compound & case & method & remark & result \\
\hline
Ti-N bond-breaking reaction in wet etching of an oxidized titanium nitride surface (modeled as the cluster TiF$_3$-NH$_2$) by aqueous OH⁻ & 3 further explicit waters, etchant at 1 mol/L, hydrolysis & PBE0-D3(BJ)/SMD//B3LYP-D4 & this method missed its lab check; includes the metal's uptake of water; the metal may hold too few waters & ΔG of the reactant complex vs. separated reactants (25 °C) -143.4 kJ/mol; Gibbs energy of the activated complex for titanium–nitrogen bond rupture minus that of the isolated reactants at 25 °C -109.9 kJ/mol; G$_{rel}$ of the product complex (25 °C, reference: infinitely separated reactants) -137.0 kJ/mol \\
water-induced rupture of the Ge–Ge bond in the model germanium cluster Ge(GeH$_3$)$_2$(OH)-GeH$_3$ with the aid of NH$_3$ in aqueous medium & 3 further explicit waters, etchant at 1 mol/L, associative path & PBE0-D3(BJ)/SMD//B3LYP-D4 & this method missed its lab check & ΔG of the reactant complex vs. separated reactants (25 °C) 12.5 kJ/mol; free energy of intermediate 1 (adduct) at 25 °C with respect to the separated reactants 66.2 kJ/mol; G(TS2) − G(separated reactants) for the Ge–Ge bond-breaking step at 25 °C 99.2 kJ/mol; ΔG of the second intermediate vs. separated reactants (bond broken, new group bound to the center, 25 °C) 89.9 kJ/mol; G(TS3, H transfer) − G(isolated reactants) at 25 °C 108.9 kJ/mol; G$_{rel}$ of the product complex (25 °C, reference: infinitely separated reactants) 28.7 kJ/mol \\
the aqueous cleavage of the Ti-O bond of Ti(OH)3-OTi(OH)3 (a cluster model of TiO2) by F⁻ & 6 further explicit waters, etchant at 1 mol/L, a path on which the metal first binds the new group & ωB97M-V/C-PCM//B3LYP-D4 & this method missed its lab check; includes the metal's uptake of water; the metal may hold too few waters; forms with a further bridge, which can be much lower, were left out & ΔG of the reactant complex vs. separated reactants (25 °C) -5.7 kJ/mol; ΔG of TS1 for Ti-F bond formation at 25 °C with respect to the separate reactants -7.3 kJ/mol; intermediate free energy referenced to the free reactants (bond not yet broken, entering group other than water bonded to the metal, 25 °C) -36.1 kJ/mol; ΔG(isolated reactants → transition state 2) for cleavage of the Ti–O bond at 25 °C 1.4 kJ/mol; G$_{rel}$ of the product complex (25 °C, reference: infinitely separated reactants) -6.6 kJ/mol \\
Si-O bond-breaking step in the wet etch of SiF$_3$-OAl(OH)$_2$(H$_2$O) (cluster model of Al silicate) by aqueous F⁻ & 3 further explicit waters, etchant at 1 mol/L, associative path & PBE0-D3(BJ)/SMD//B3LYP-D4 & this method missed its lab check; includes the metal's uptake of water; the metal may hold too few waters; forms with a further bridge, which can be much lower, were left out & ΔG of the reactant complex vs. separated reactants (25 °C) -21.8 kJ/mol; ΔG of TS1 for Si-F bond formation at 25 °C with respect to the separate reactants -2.8 kJ/mol; free energy of intermediate 1 (adduct) at 25 °C with respect to the separated reactants -28.8 kJ/mol; Gibbs free energy change from the isolated reactants to the second transition state (hydrogen transfer) at 25 °C -18.0 kJ/mol; Gibbs energy ΔG of the 2nd intermediate (addition complex) relative to the infinitely separated reactants at 25 °C -20.7 kJ/mol; ΔG(TS3, Si–O formation) vs. separated reactants at 25 °C -3.8 kJ/mol \\
the aqueous cleavage of the Si-O bond of Si(CH3)(OH)2-OSiH3 (a cluster model of a low-k organosilicate) by F⁻ & no further explicit waters, etchant at 1 mol/L, associative path & ωB97M-V/C-PCM//B3LYP-D4 & this method missed its lab check; with so few waters the separated reactants lie too high, so the etchant seems too reactive & ΔG of the reactant complex vs. separated reactants (25 °C) -37.9 kJ/mol; ΔG of TS1 for Si-F bond formation at 25 °C with respect to the separate reactants -8.1 kJ/mol; free energy of the adduct intermediate relative to the isolated reactants at 25 °C -28.7 kJ/mol; ΔG(isolated reactants → transition state 2) for cleavage of the Si–O bond at 25 °C -1.3 kJ/mol; G$_{rel}$ of the product complex (25 °C, reference: infinitely separated reactants) -20.4 kJ/mol \\
hydrolytic Si–N scission mediated by aqueous NH$_3$ in a Si(NHSiH$_3$)(NH$_2$)$_2$-NH$_2$ cluster representing silicon nitride & 3 further explicit waters, etchant at 1 mol/L, associative path & ωB97M-V/C-PCM//B3LYP-D4 & this method missed its lab check & ΔG of the reactant complex vs. separated reactants (25 °C) 32.2 kJ/mol; Gibbs free energy difference ΔG at 25 °C of transition state 1 (Si-O formation accompanied by H transfer) with respect to the sum of the isolated reactants 78.6 kJ/mol; free energy of intermediate 1 (adduct) at 25 °C with respect to the separated reactants 73.7 kJ/mol; Gibbs free energy change from the isolated reactants to the second transition state (hydrogen transfer) at 25 °C 76.0 kJ/mol; Gibbs energy ΔG of the 2nd intermediate (addition complex) relative to the infinitely separated reactants at 25 °C 18.5 kJ/mol; G(INT3, adduct) − G(separated reactants) at 25 °C 13.7 kJ/mol \\
Si-Si oxidation in the SiH$_2$(SiH$_3$)-SiH$_3$ silicon cluster model by H$_2$O$_2$(aq) & 6 further explicit waters, etchant at 1 mol/L, multistep oxidation & r²SCAN-D4/SMD//B3LYP-D4 & this method missed its lab check & ΔG of the reactant complex vs. separated reactants (25 °C) 28.8 kJ/mol; ΔG of TS1 for Si-O bond formation at 25 °C with respect to the separate reactants 78.3 kJ/mol; free energy of the intermediate before bond cleavage with respect to the isolated reactants at 25 °C 76.3 kJ/mol; G(TS2) − G(separated reactants) for Si–O bond making, Si–Si and O–O bond breaking and H transfer at 25 °C 72.2 kJ/mol; G$_{rel}$ of the product complex (25 °C, reference: infinitely separated reactants) -447.2 kJ/mol \\
Si-O bond hydrolysis of Si(OH)$_3$-OGe(OH)$_3$ (model of SiGe oxide) in water, aided by NH$_3$ & 3 further explicit waters, etchant at 1 mol/L, associative path & ωB97M-V/SMD//B3LYP-D4 & this method missed its lab check & ΔG of the reactant complex vs. separated reactants (25 °C) -1.1 kJ/mol; Gibbs free energy difference ΔG at 25 °C of transition state 1 (Si-O formation accompanied by H transfer) with respect to the sum of the isolated reactants 51.9 kJ/mol; free energy of the adduct intermediate relative to the isolated reactants at 25 °C 29.4 kJ/mol; ΔG(isolated reactants → transition state 2) for cleavage of the Si–O bond at 25 °C 53.5 kJ/mol; G$_{rel}$ of the product complex (25 °C, reference: infinitely separated reactants) 17.3 kJ/mol \\
aqueous cleavage of the Ge-O bond of Ge(GeH3)2(OH)-OGeH3 (a cluster model of germanium's native oxide) by F⁻ & 3 further explicit waters, etchant at 1 mol/L, associative path & r²SCAN-D4/SMD//B3LYP-D4 & this method missed its lab check & ΔG of the reactant complex vs. separated reactants (25 °C) 20.8 kJ/mol; ΔG of TS1 for Ge-F bond formation at 25 °C with respect to the separate reactants 45.0 kJ/mol; free energy of the adduct intermediate relative to the isolated reactants at 25 °C 35.5 kJ/mol; Gibbs free energy of TS2 (Ge–O bond cleavage with H transfer) relative to the separated reactants at 25 °C 65.3 kJ/mol; G$_{rel}$ of the product complex (25 °C, reference: infinitely separated reactants) 49.5 kJ/mol \\
aqueous cleavage of the Al-O bond of Al(OH)2(H2O)-OSi(OH)3 (a cluster model of a silicate of Al) by oxalic acid & 3 further explicit waters, etchant at 1 mol/L, a path on which the metal first binds the new group & r²SCAN-D4/SMD//B3LYP-D4 & this method missed its lab check; includes the metal's uptake of water; the metal may hold too few waters; forms with a further bridge, which can be much lower, were left out & ΔG of the reactant complex vs. separated reactants (25 °C) -46.0 kJ/mol; ΔG of TS1 for Al-O bond formation at 25 °C with respect to the separate reactants -10.0 kJ/mol \\
the aqueous cleavage of the Si-O bond of Si(OH)2F-OH by F⁻ & 3 further explicit waters, etchant at 1 mol/L, associative path & DLPNO-CCSD(T)/CBS//B3LYP-D4 plus ωB97M-V/SMD solvation & this method missed its lab check & ΔG of the reactant complex vs. separated reactants (25 °C) 6.9 kJ/mol; free energy of the adduct intermediate relative to the isolated reactants at 25 °C 1.4 kJ/mol; G$_{rel}$ of the product complex (25 °C, reference: infinitely separated reactants) 19.1 kJ/mol \\
Sn–O bond cleavage by HF in the tin silicate cluster model SnF$_3$-OSi(OH)$_3$ in aqueous solution & 3 further explicit waters, etchant at 1 mol/L, a path on which the metal first binds the new group & ωB97M-V/SMD//B3LYP-D4 & this method missed its lab check; includes the metal's uptake of water; the metal may hold too few waters; forms with a further bridge, which can be much lower, were left out & ΔG of the reactant complex vs. separated reactants (25 °C) -106.2 kJ/mol; ΔG of TS1 for Sn-F bond formation at 25 °C with respect to the separate reactants -63.9 kJ/mol; G$_{rel}$ of the 1st intermediate (intact bond, new metal-bound group other than H2O, T = 25 °C, referenced to separated reactants) -121.6 kJ/mol; Gibbs free energy change from the isolated reactants to the second transition state (hydrogen transfer) at 25 °C -116.4 kJ/mol; ΔG(IM2) relative to isolated reactants (bond unbroken, new metal-bound group other than H₂O, T = 25 °C) -126.3 kJ/mol; ΔG‡ for Sn-O bond cleavage via TS3 measured from the separated reactants at 25 °C -75.5 kJ/mol \\
the aqueous cleavage of the In-N bond of InF2(H2O)-NHIn(OH)2(H2O) (a cluster model of InN) by F⁻ & 3 further explicit waters, etchant at 1 mol/L, a path on which the metal first binds the new group & PBE0-D3(BJ)/SMD//B3LYP-D4 & this method missed its lab check; includes the metal's uptake of water; the metal may hold too few waters; forms with a further bridge, which can be much lower, were left out & ΔG of the reactant complex vs. separated reactants (25 °C) -26.6 kJ/mol; ΔG of TS1 for In-F bond formation at 25 °C with respect to the separate reactants 2.3 kJ/mol; intermediate free energy referenced to the free reactants (bond not yet broken, entering group other than water bonded to the metal, 25 °C) -34.4 kJ/mol; ΔG(isolated reactants → transition state 2) for cleavage of the In–N bond at 25 °C 39.8 kJ/mol; G$_{rel}$ of the product complex (25 °C, reference: infinitely separated reactants) -36.6 kJ/mol \\
hydrolysis of the Si-H bond of Si(GeH$_3$)$_3$-H (a cluster model of SiGe) by water assisted by NH$_3$ in aqueous solution & 3 further explicit waters, etchant at 1 mol/L, associative path & ωB97M-V/C-PCM//B3LYP-D4 & this method missed its lab check & ΔG of the reactant complex vs. separated reactants (25 °C) 46.1 kJ/mol; Gibbs free energy difference ΔG at 25 °C of transition state 1 (Si-O formation accompanied by H transfer) with respect to the sum of the isolated reactants 81.9 kJ/mol; free energy of the adduct intermediate relative to the isolated reactants at 25 °C 61.4 kJ/mol; Gibbs free energy of TS2 (Si–H bond cleavage with H transfer) relative to the separated reactants at 25 °C 108.3 kJ/mol; G$_{rel}$ of the product complex (25 °C, reference: infinitely separated reactants) -19.0 kJ/mol \\
neutral Zr–O bond hydrolysis in Zr(OH)$_3$–OZr(OH)$_3$ (ZrO$_2$ cluster model) in water & 6 further explicit waters, in pure water, hydrolysis & ωB97M-V/C-PCM//B3LYP-D4 & this method missed its lab check; includes the metal's uptake of water; the metal may hold too few waters; forms with a further bridge, which can be much lower, were left out & ΔG of the reactant complex vs. separated reactants (25 °C) -149.0 kJ/mol; Gibbs energy of the activated complex for zirconium–oxygen bond rupture minus that of the isolated reactants at 25 °C -89.9 kJ/mol; G$_{rel}$ of the product complex (25 °C, reference: infinitely separated reactants) -117.2 kJ/mol \\
the aqueous cleavage of the Si-O bond of SiF3-OSi(OH)3 (a cluster model of SiO2) by HF & 1 further explicit water, etchant at 1 mol/L, associative path & ωB97M-V/SMD//B3LYP-D4 & this method missed its lab check & ΔG of the reactant complex vs. separated reactants (25 °C) 24.3 kJ/mol; Gibbs free energy difference ΔG at 25 °C of transition state 1 (Si-F formation accompanied by H transfer) with respect to the sum of the isolated reactants 32.8 kJ/mol; free energy of intermediate 1 (adduct) at 25 °C with respect to the separated reactants 21.5 kJ/mol; Gibbs free energy change from the isolated reactants to the second transition state (hydrogen transfer) at 25 °C 25.7 kJ/mol; G$_{rel}$ of the product complex (25 °C, reference: infinitely separated reactants) 29.3 kJ/mol \\
aqueous Sn(OH)-OSnOH + HF + H$_3$O⁺ reaction (Sn–O cleavage, SnO cluster model) & 3 further explicit waters, etchant at 1 mol/L, its parts already together, a path on which the metal first binds the new group & r²SCAN-D4/SMD//B3LYP-D4 & this method missed its lab check; includes the metal's uptake of water; the metal may hold too few waters; forms with a further bridge, which can be much lower, were left out & ΔG of the reactant complex vs. separated reactants (25 °C) -132.0 kJ/mol; ΔG of TS1 for Sn-F bond formation at 25 °C with respect to the separate reactants -115.8 kJ/mol; intermediate free energy referenced to the free reactants (bond not yet broken, entering group other than water bonded to the metal, 25 °C) -160.4 kJ/mol; G$_{rel}$ of the product complex (25 °C, reference: infinitely separated reactants) -142.4 kJ/mol \\
the aqueous cleavage of the Si-O bond of Si(CH2CH2CF3)(OH)2-OSiH3 (a cluster model of a low-k film or a silane's monolayer) by H3PO4 & 3 further explicit waters, etchant at 1 mol/L, associative path & ωB97M-V/C-PCM//B3LYP-D4 & this method missed its lab check & ΔG of the reactant complex vs. separated reactants (25 °C) 16.5 kJ/mol; Gibbs energy change at 25 °C on going from the separated reactants to transition state 1 (Si-O formation accompanied by 2 H transfers) 79.3 kJ/mol; free energy of the adduct intermediate relative to the isolated reactants at 25 °C 64.8 kJ/mol; G$_{rel}$ of the product complex (25 °C, reference: infinitely separated reactants) 23.6 kJ/mol \\
the aqueous cleavage of the Si-Si bond of Si(OH)3-Si(OH)3 (a cluster model of silicon) by HF2⁻ & 3 further explicit waters, etchant at 1 mol/L, associative path & LC-ωPBE-D3(BJ)/SMD//B3LYP-D4 & this method missed its lab check & ΔG of the reactant complex vs. separated reactants (25 °C) 13.3 kJ/mol; ΔG of TS1 for Si-F bond formation at 25 °C with respect to the separate reactants 36.3 kJ/mol; free energy of intermediate 1 (adduct) at 25 °C with respect to the separated reactants 21.0 kJ/mol; G(TS2) − G(separated reactants) for the Si–Si bond-breaking step at 25 °C 93.8 kJ/mol; ΔG of the second intermediate vs. separated reactants (bond broken, new group bound to the center, 25 °C) 58.9 kJ/mol; G(TS3, H transfer) − G(isolated reactants) at 25 °C 60.2 kJ/mol \\
the aqueous cleavage of the B-O bond of B(OH)2-OSi(OH)3 (a cluster model of borosilicate glass) by OH⁻ & 2 further explicit waters, etchant at 1 mol/L, associative path & LC-ωPBE-D3(BJ)/SMD//B3LYP-D4 & this method missed its lab check & ΔG of the reactant complex vs. separated reactants (25 °C) -35.2 kJ/mol; ΔG of TS1 for B-O bond formation at 25 °C with respect to the separate reactants 11.0 kJ/mol; free energy of intermediate 1 (adduct) at 25 °C with respect to the separated reactants 7.4 kJ/mol; Gibbs energy ΔG of the 2nd intermediate (addition complex) relative to the infinitely separated reactants at 25 °C -39.2 kJ/mol; ΔG‡ for B-O bond cleavage via TS3 measured from the separated reactants at 25 °C 16.9 kJ/mol; G$_{rel}$ of the product complex (25 °C, reference: infinitely separated reactants) -29.1 kJ/mol \\
the aqueous cleavage of the In-As bond of In(OH)2(H2O)-AsH2 (a cluster model of InAs) by HCl & 3 further explicit waters, etchant at 1 mol/L, its parts already together, a path on which the metal first binds the new group & PBE0-D3(BJ)/SMD//B3LYP-D4 & this method missed its lab check; includes the metal's uptake of water; the metal may hold too few waters & ΔG of the reactant complex vs. separated reactants (25 °C) -51.8 kJ/mol; ΔG(TS1) vs. separated reactants (In-Cl forms, In-O breaks, 25 °C) -27.2 kJ/mol; ΔG(IM2) relative to isolated reactants (bond unbroken, new metal-bound group other than H₂O, T = 25 °C) -13.3 kJ/mol; G$_{rel}$ of the product complex (25 °C, reference: infinitely separated reactants) -6.1 kJ/mol \\
Si-Si bond breaking in Si(OH)$_2$-Si by OH⁻/N(CH$_3$)$_4$⁺ in water, edge site, ten-atom Si cage with H termination, (100)-face cluster model & 3 further explicit waters, etchant at 1 mol/L, its parts already together, associative path & PBE0-D3(BJ)/SMD//B3LYP-D4 & this method missed its lab check & ΔG of the reactant complex vs. separated reactants (25 °C) -26.9 kJ/mol; ΔG of TS1 for Si-O bond formation at 25 °C with respect to the separate reactants 35.0 kJ/mol; free energy of intermediate 1 (adduct) at 25 °C with respect to the separated reactants 1.3 kJ/mol; ΔG of the second intermediate vs. separated reactants (bond broken, new group bound to the center, 25 °C) -38.0 kJ/mol; G(TS3, H transfer) − G(isolated reactants) at 25 °C -31.6 kJ/mol; G$_{rel}$ of the product complex (25 °C, reference: infinitely separated reactants) -84.7 kJ/mol \\
Sc–N bond cleavage in ScF$_2$(H$_2$O)-NHSc(OH)$_2$(H$_2$O) (a cluster model of ScN) by HF$_2$⁻ in aqueous solution & 3 further explicit waters, etchant at 1 mol/L, a path on which the metal first binds the new group & PBE0-D3(BJ)/SMD//B3LYP-D4 & this method missed its lab check; includes the metal's uptake of water; the metal may hold too few waters; forms with a further bridge, which can be much lower, were left out & ΔG of the reactant complex vs. separated reactants (25 °C) -68.3 kJ/mol; ΔG of TS1 for Sc-F bond formation at 25 °C with respect to the separate reactants -40.1 kJ/mol; G$_{rel}$ of the 1st intermediate (intact bond, new metal-bound group other than H2O, T = 25 °C, referenced to separated reactants) -94.4 kJ/mol; Gibbs free energy change ΔG on going from the separated reactants to the second TS (Sc–F bond formation) at 25 °C -66.5 kJ/mol; ΔG(IM2) relative to isolated reactants (bond unbroken, new metal-bound group other than H₂O, T = 25 °C) -108.0 kJ/mol; ΔG(TS3, Sc–N cleavage + H transfer) vs. separated reactants at 25 °C -72.3 kJ/mol \\
aqueous cleavage of the Sn-O bond of Sn(OH)3-OZn(OH)(H2O)2 (a cluster model of an oxide of In, Ga, Zn or Sn, such as IGZO or ITO) by HF with H3O⁺ & 3 further explicit waters, etchant at 1 mol/L, its parts already together, a path on which the metal first binds the new group & LC-ωPBE-D3(BJ)/SMD//B3LYP-D4 & this method missed its lab check; includes the metal's uptake of water; the metal may hold too few waters; forms with a further bridge, which can be much lower, were left out & ΔG of the reactant complex vs. separated reactants (25 °C) -152.6 kJ/mol \\